First-principles data

We ran a learned potential (on structures that it relaxed and DFT didn't) on hexagonal Mg3Se2S (P63/mmc, hexagonal) (ion: Mg, by: vacancy, directions: 3) and found that its ML-potential V_Mg diffusion barrier E_mig for transport in all three directions is 0.95 eV.

We ran r2SCAN on LiScHf5Zr14O39 (P1) and found that its G is 93 GPa and its modulus of elasticity in tension is 241 GPa.

When MoSi2 (Pnma) is calculated with r2SCAN, the bulk elastic modulus is 204 GPa. In the lab, MoSi2 (I4/mmm) shows a bulk modulus of 210 GPa.

When monoclinic La-Cu-Al compound LaCuAl3 (C2/m, monoclinic) is calculated with r2SCAN, the ρ_calc is 4.79 g/cm³, the decomposition energy (negative if stable) is 37 meV atom⁻¹, the crystal binding energy relative to isolated atoms is 4.20 eV per atom and the Fermi-level density of states is 0.29 per eV per atom.

When hexagonal Nb5GaGe3 (niobium gallium germanide) (P63/mcm, hexagonal) is calculated with r2SCAN, the volume per atom is 16.4 Å3/atom.

We ran r2SCAN+rVV10 on orthorhombic HgZnBeTe3 (mercury zinc beryllium telluride) (Imm2, orthorhombic) and found that its bulk elastic modulus is 52 GPa.

We ran r2SCAN on orthorhombic ordered Ba0.25Sr0.75Al2 (Pmm2, orthorhombic) and found that its ρ_calc is 3.32 g/cm³, its decomposition energy (negative if stable) is 9 meV atom⁻¹, its crystal binding energy relative to isolated atoms is 3.30 eV per atom and its Fermi-level density of states is 0.14 per eV per atom.

When the (100) surface of Ba2Sr2As3 (I213) is calculated with r2SCAN, the surface energy is 0.38 J/m2.

When a (110) slab of orthorhombic Ni-Ga-Al compound Ni5Ga2Al (Cmmm, orthorhombic) (NSP calculation) is calculated with r2SCAN, the vacuum work function is 4.47 eV.

When hexagonal Mo-Be compound MoBe2 (P63/mmc, hexagonal) is calculated with r2SCAN, the formation energy of the most stable exchange antisite pair is 4.29 eV.

We ran r2SCAN on trigonal Be2TiN2 (beryllium titanium nitride) (P-3m1, trigonal) and found that its ρ_calc is 4.10 g/cm³, its crystal binding energy relative to isolated atoms is 5.60 eV per atom and its Fermi-level density of states is 0.17 per eV per atom.

We ran r2SCAN on rhombohedral Mg3Ni4ScTi8O24 (R-3, rhombohedral) and found that its decomposition energy (negative if stable) is 44 meV atom⁻¹ and its crystal binding energy relative to isolated atoms is 6.21 eV per atom.

We ran r2SCAN on the (110) surface of CuHgZnScTe4 (I-4) and found that its surface energy is 0.26 J/m2.

When Cu2S (I4132) is calculated with r2SCAN, the ρ_calc is 6.28 g/cm³, the decomposition energy (negative if stable) is 78 meV atom⁻¹ and the crystal binding energy relative to isolated atoms is 3.72 eV per atom. When Cu2S (chalcocite, orthorhombic) is measured, the density is 5.6 g/cm³. When Cu2S (phase not stated) is measured, the cohesive energy is 3.55 eV per atom (heats of formation).

When Cs6Ga13Ge13As8 (F-43m) is calculated with r2SCAN+rVV10, the ΔHf is -0.31 eV per atom.

When Y8Al3AsO19 (P21) is calculated with r2SCAN, the ρ_calc is 4.76 g/cm³ and the crystal binding energy relative to isolated atoms is 6.73 eV per atom.

When trigonal Ta7B2C6 (P-3m1, trigonal) is calculated with r2SCAN, the bulk elastic modulus is 336 GPa.

We ran r2SCAN+rVV10 on rhombohedral Na2SbAsO6 (R3, rhombohedral) and found that its ΔHf is -1.75 eV per atom.

We ran HSEsol on orthorhombic Si(SO4)2 (Pnnm, orthorhombic) and found that its computed direct gap Eg^dir is 6.57 eV, its ρ_calc is 3.16 g/cm³ and its decomposition energy (negative if stable) is 36 meV atom⁻¹.

We ran HSE06 on orthorhombic BaAcAgTe3 (barium actinium silver telluride) (Pnma, orthorhombic) and found that its computed direct gap Eg^dir is 1.80 eV.

We ran r2SCAN+rVV10 on HgAl2S4 (Pc) and found that its bulk elastic modulus is 43 GPa.

We ran r2SCAN+U ΔSCF, scaled to measurement on tetragonal Sr3GeO5 (P4/ncc, tetragonal) and found that its estimated E_abs (Ce³⁺, lowest 4f→5d) is 3.14 eV.

When trigonal SnV2I6 (tin vanadium iodide) (P-31m, trigonal) is calculated with r2SCAN+rVV10, the bulk elastic modulus is 33 GPa.

We ran r2SCAN with independent particles and HSE06's gap, at long wavelengths on monoclinic Na2Li2Sr2CaSi2N6 (Cm, monoclinic) (gap: HSE06, wavelength: 589, thickness: 500) and found that its static refractive index in the independent-particle approximation is 2.08 and its independent-particle birefringence Δn in the long-wavelength limit is 0.076.